Computed values

Crystal; System; Functional; Mo-F distance at the transition state (a bond that the reaction forms) [Å]; Mo-F distance at the transition state (a bond that the reaction breaks, shorter of two) [Å]; Mo-F distance at the transition state (a bond that the reaction breaks, longer of two) [Å]; Lower bound on the transition state's imaginary frequency [cm-1]
Mo(110) with 0.9×10¹⁴ cm⁻² F adsorbed on the terrace; etch step *MoF + *F → MoF2(g) (the Mo is an adatom, and takes F from the terrace), 1.12 nm² cell; r²SCAN+rVV10; 2.34; 2.19; 4.20; 83